Mn₂FeAsO₇ (No. 8); PBE+U; magnetic moment 1.18 μB per atom
cobalt monoaluminide (No. 221), on the lattice of RuAl; PBE; magnetic moment 0.04 μB per atom
O3-NaVS₂; RPBE (remark: not the ground state); magnetic moment 0.50 μB per atom
4H-barium manganese trioxide, +3% biaxial strain in the (11-20) plane; HSE06 (remark: not the ground state); magnetic moment 0.60 μB per atom
Pd₃Co₃GeSi₂ (No. 174); AM05; magnetic moment 0.20 μB per atom
fcc nickel; r2SCAN; magnetic moment 0.73 μB per atom; vs experiment: saturation moment per atom = 0.606 μB (extrapolated to 0 K)
Mg₂LaNi₉ (No. 166), +1% biaxial strain in the (0001) plane; optB88-vdW; magnetic moment 0.15 μB per atom
Ni₅Pd₃ (No. 139), -0.5% biaxial strain in the (001) plane; PBE; magnetic moment 0.59 μB per atom
Fe₂CoNi (No. 123); WC; magnetic moment 1.94 μB per atom
manganese thiophosphate, 2D slab; PBEsol; magnetic moment 0.41 μB per atom
CaLaCo₃O₇ (No. 4); r2SCAN; magnetic moment 0.33 μB per atom
MnAs₂O₆ (No. 162); r2SCAN+rVV10; magnetic moment 0.56 μB per atom